Computed values

Formula	Symmetry	Functional	Result
cubic TlLiRb2F6	Fm-3m	HSE	theoretical smallest valence-to-conduction band separation at the same k-point 5.50 eV
RhTeI	P3m1	HSE	theoretical smallest valence-to-conduction band separation at the same k-point 1.48 eV; theoretical band gap with SOC 0.94 eV
lanarkite-type dilead molybdate	-	r²SCAN+U	theoretical smallest valence-to-conduction band separation at the same k-point 3.35 eV
cubic PdTlF3	Pm-3m	r²SCAN	theoretical smallest valence-to-conduction band separation at the same k-point 1.93 eV